DFT results

crystal; symmetry; theory; a [Å]; unit-cell parameter b [Å]; lattice constant c [Å]
Ta₂W₃Mo₂; C2/m, monoclinic; r2SCAN; 4.543; 3.188; 15.95